{"compound": "4H-SiC(0001), with one H on each top Si atom, after adsorbing 3.1 HF per nm²", "system": "reaction HF(g) → HF(surface, split or whole), 0.98 nm² slab cell", "method": "RPA@PBEsol//r2SCAN+rVV10", "remark": "r2SCAN+rVV10 missed its lab check on metals; a rebuilt layer, which a real surface needn't reach; on the hexagonally stacked one of this polytype's two terraces", "mean energy of reaction for building up this coverage from zero [eV]": -0.81}
{"compound": "slab model of the monoclinic HfO2 (001) surface (P21/c, free-standing, 6 cation layers)", "system": "with 4 adsorbed H2O per face in a 26 Å² surface unit cell", "method": "PBEsol on r2SCAN+rVV10 geometries", "remark": "the same calculation in r2SCAN+rVV10 missed its lab check", "E_surf (mean of both faces, relative to the crystal and free H2O at 0 K) [J/m²]": -1.08, "energy of adsorption on the initially bare film, per H2O (negative when energetically favoured) [eV]": -1.144}
{"compound": "cubic diamond (carbon)", "system": "migration of the Sn_C–v_C pair, path: the lowest for long-range travel, charge -2", "method": "r2SCAN", "remark": "depends on the cell's size; a rival form or path lies close; this method missed its lab check", "diffusion barrier at -1.5% volume change under isotropic (hydrostatic) strain [eV]": 10.163, "diffusion barrier at +1.5% volume change under isotropic (hydrostatic) strain [eV]": 9.654, "lowest migration barrier over all orientations under -2% biaxial strain in the (001) plane [eV]": 9.684, "lowest migration barrier over all orientations under +2% biaxial strain in the (001) plane [eV]": 8.912, "activation energy for migration in the most favorable orientation, uniaxially stressed along [110] to -1% strain [eV]": 9.721, "activation energy for migration in the most favorable orientation, uniaxially stressed along [110] to +1% strain [eV]": 9.818}
{"compound": "the reaction CCCC* → CCC* + C* on Ni-terminated δ-Ni2Si(100) (axes b < a < c)", "method": "harmonic transition-state theory on optB88-vdW//rev-vdW-DF2", "remark": "the same calculation in rev-vdW-DF2 missed its lab check on barriers", "200 °C forward rate constant, log10(k/s⁻¹)": -8.8, "300 °C forward rate constant, log10(k/s⁻¹)": -5.0, "400 °C forward rate constant, log10(k/s⁻¹)": -2.4, "log10(k_rev/s⁻¹) at 300 °C, per site at unit coverages": 3.4}
{"compound": "amorphous InGaZnO4 (a-InGaZnO4)", "system": "O atom (bonded to 1 In, 2 Ga and 1 Zn; 3.83 Å from the defect) at an O vacancy holding one H (charge -1; as H on metal; the missing O was bonded to 1 In, 1 Ga and 1 Zn; nearest metals In at 1.8 Å, Zn at 1.9 Å, Ga at 2.1 Å, In at 2.7 Å and In at 3.5 Å)", "method": "r2SCAN", "remark": "not checked against measurements; a learned potential made the glass; it may ionize in a larger cell; metals trap two of the electrons, and in HSE06 such forms are almost never as stable as charge +1; without the cell's charged background, about 0.2 eV higher per unit of positive charge; with the core hole its sign may differ", "initial-state O 1s core-level shift (CLS) from the mean O binding energy in the defect-free film [eV]": -0.02, "O 1s binding energy shift without final-state effects, relative to the same atom in the absence of the defect [eV]": -0.20}
{"compound": "sinoite (disilicon dinitride oxide)", "system": "Si-site Ti (Ti_Si), charge -1, spin 1/2, about C1 symmetry, nucleus: Si with 1 O at 1.63 Å and 3 N at 1.67 to 1.74 Å, 3.01 Å from the atom with the most spin", "method": "PBEsol on HSE06 geometries", "local spin population from Voronoi analysis [electrons]": 0.014}
{"compound": "reaction AlH2(N(CH3)2)* → AlH2* + N(CH3)2* on Al-terminated θ-CuAl2(001)", "method": "harmonic transition-state theory on r2SCAN+rVV10//rev-vdW-DF2", "remark": "the same calculation in rev-vdW-DF2 missed its lab check on barriers", "200 °C forward rate constant, log10(k/s⁻¹)": 2.4, "300 °C forward rate constant, log10(k/s⁻¹)": 4.4, "400 °C forward rate constant, log10(k/s⁻¹)": 5.8, "log10(k_rev/s⁻¹) at 300 °C, per site at unit coverages": 6.8, "reactive sticking coefficient at 300 °C (log10)": 0.0}
{"compound": "amorphous SiBCN with 8% H (modelled as Si28B24N54C8H10)", "system": "one Ne atom, at one cell's bottleneck, in a ring of 3 Si, 4 B, 1 C and 6 N atoms, centred 1.41 Å from the nearest atom of the undisturbed glass, closest contact Ne to H 1.88 Å, at the transition state", "method": "r2SCAN+rVV10", "remark": "the glass is a bond-switching model", "highest harmonic normal-mode frequency of the gas species with the glass network fixed [cm⁻¹]": 350, "2nd highest harmonic vibrational wavenumber of the guest in the rigid glass [cm⁻¹]": 180}
{"compound": "the transition state of the gas-phase ligand exchange Pt(CH3)3Cp + BH3 → PtH(CH3)2Cp + BH2CH3", "system": "singlet path", "method": "ωB97X-D3(BJ)", "interatomic distance R(Pt-C) of the cleaving bond [Å]": 2.06, "Mayer bond order of the breaking Pt–C bond": 0.80, "interatomic distance R(B-H) of the cleaving bond [Å]": 1.21, "Mayer bond order of the breaking B–H bond": 0.84, "Pt···H separation in the nascent bond [Å]": 2.11, "MBO(Pt···H) for the bond being formed": 0.11}
{"compound": "entrance-channel complex for gas-phase formation of Pt(SiClF2)Cl(CO)2 from PtCl2(CO)2 and SiF2 by insertion", "system": "calculated as a singlet", "method": "ωB97X-D3(BJ)", "r_Pt–Cl (bond cleaved in the reaction) [Å]": 2.31, "Pt-Cl MBO (bond broken on reaction)": 0.66, "Pt–Si separation for the bond created by the reaction [Å]": 3.66, "MBO of the Pt–Si bond that forms in the reaction": 0.03, "Si–Cl separation for the bond created by the reaction [Å]": 2.69, "MBO of the Si–Cl bond that forms in the reaction": 0.32}
{"compound": "Mo(NH3)(CO)* decomposition to Mo(NH2)(CO)* + H* over Mo/N-terminated β-Mo2N(001)", "method": "optB88-vdW//rev-vdW-DF2", "remark": "the same calculation in rev-vdW-DF2 missed its lab check", "transition-state energy relative to the adsorbed reactant [eV]": 1.04}
{"compound": "amorphous 3:1:2 indium-gallium-zinc oxide", "system": "O atom (bonded to 1 In and 3 Zn; 2.80 Å from the defect) at an O vacancy (charge +2; the missing O was bonded to 1 In, 1 Ga and 2 Zn; nearest metals Ga at 1.9 Å, In at 2.4 Å, Zn at 2.4 Å, Zn at 2.9 Å and Zn at 3.0 Å)", "method": "HSE06 on r2SCAN geometries", "remark": "such values missed their lab check; a learned potential made the glass; includes a lasting rearrangement of the glass", "¹⁷O quadrupole coupling constant (C_Q) [MHz]": -2.76}